Calculated properties

When the NbPd2(010) surface [Immm] (11.7 Å film) is calculated with HSE06 (remark: doubtful: it includes the strain energy of another functional's geometry), the surface energy σ is 2.43 J m⁻².
We ran r2SCAN on the Ba2In2Bi2P(010) surface [C2/m] (4.3 Å film) and found that its surface energy σ is 0.51 J m⁻².
When the (100) surface of Ti3TaW4 [Cmm2] (7.9 Å film) is calculated with HSE06 (remark: doubtful: it includes the strain energy of another functional's geometry), the surface energy σ is 2.96 J m⁻².
When the ScCr6Ge6(10-11) surface [P6/mmm] (3.8 Å film) is calculated with r2SCAN (remark: doubtful: the cells may be in different spin or electronic states, so their differences needn't come from the stated change), the surface energy σ is 1.53 J m⁻².
We ran r2SCAN+SOC on the PtPd5(11-20) surface [P-6m2] (4.1 Å film) (remark: doubtful: it includes the strain energy of another functional's geometry) and found that its surface energy σ is 1.84 J m⁻².
We ran HSE06 on the CdSn3Se4(110) surface [P4/mmm] (5.9 Å film) (remark: doubtful: it includes the strain energy of another functional's geometry) and found that its surface energy σ is 0.08 J m⁻².
We ran PBEsol on the Sn5SSe4(100) surface [I4/mmm] (4.2 Å film) and found that its surface energy σ is 0.22 J m⁻².
We ran vdW-DF on the ScZrTe(001) surface [P4/nmm] (7.9 Å film) (remark: doubtful: it includes the strain energy of another functional's geometry) and found that its surface energy σ is 0.95 J m⁻².
We ran LDA on the (11-20) surface of BaGaGeH [P3m1] (6.5 Å film) (remark: doubtful: it includes the strain energy of another functional's geometry) and found that its surface energy σ is 0.94 J m⁻².
When the Fe3Co3Pt2Ni2(110) surface [P4mm] (5.9 Å film) is calculated with SevenNet-l3i5 (machine-learned potential), the surface energy σ is 2.69 J m⁻².
When the MnPdS2(10-10) surface [R-3m] (3.6 Å film) is calculated with PBEsol, the surface energy σ is 0.92 J m⁻².
We ran r2SCAN on the AgGa2AsSe2(100) surface [I-4m2] (6.0 Å film) and found that its surface energy σ is 0.55 J m⁻².
When the (010) face of aluminum oxide (Al2O3) [C2/c] (11.5 Å film) is calculated with sX-LDA (remark: doubtful: it includes the strain energy of another functional's geometry), the surface energy σ is 1.93 J m⁻². When Al2O3 (phase not stated) is measured, the mean surface energy is 0.905 J/m² (face).
We ran vdW-DF-C09 on the Ag3Al7(110) surface [C2/m] (11.5 Å film) (remark: doubtful: it includes the strain energy of another functional's geometry) and found that its surface energy σ is 1.24 J m⁻².
When the (11-20) surface of Ba2Au2SnAs [P-6m2] (4.6 Å film) is calculated with MACE-MPA-0 (machine-learned potential), the surface energy σ is 0.54 J m⁻².
We ran r2SCAN on the TaGeSb(100) surface [P4/nmm] (5.6 Å film) and found that its surface energy σ is 1.65 J m⁻².
When the (100) surface of GaAl2As3 [Pmn21] (4.0 Å film) is calculated with r2SCAN+SOC (remark: doubtful: it includes the strain energy of another functional's geometry), the surface energy σ is 0.65 J m⁻².
When the (100) face of cobalt tellurite (CoTeO3) [Pnma] (12.0 Å film) is calculated with HSE06 (remark: not the ground state), the surface energy σ is 0.44 J m⁻².
When the (100) surface of KCO2H [Cmcm] (8.8 Å film) is calculated with MACE-MPA-0+D3(BJ) (machine-learned potential), the surface energy σ is 0.39 J m⁻².
We ran r2SCAN on the Ca2GaSi(010) surface [Amm2] (4.4 Å film) and found that its surface energy σ is 0.93 J m⁻².
When the orthorhombic inverse perovskite Sr3SiO(001) surface (7.0 Å film) is calculated with r2SCAN+D4, the surface energy σ is 0.65 J m⁻².
We ran mBEEF on the TiRh6Al5(010) surface [Cmmm] (12.6 Å film) (remark: doubtful: it includes the strain energy of another functional's geometry) and found that its surface energy σ is 1.87 J m⁻².
We ran r2SCAN+rVV10 on the MgZr2N(11-20) surface [R3m] (8.2 Å film) and found that its surface energy σ is 1.87 J m⁻².
We ran HSE06 on the BaSr2Pd2(100) surface [Cmc2_1] (8.9 Å film) (remark: doubtful: it includes the strain energy of another functional's geometry) and found that its surface energy σ is 0.54 J m⁻².